Calculated properties

compound; space group; case; method; remark; surface energy [J/m2]
TlCdSbBr₆(112̄0) surface; P312; 3.6 Å film; rev-vdW-DF2; doubtful: it includes the strain energy of another functional's geometry; 0.20
RhAl₈(100) surface; I4/mmm; 8.4 Å film; HSEsol; doubtful: it includes the strain energy of another functional's geometry; 1.16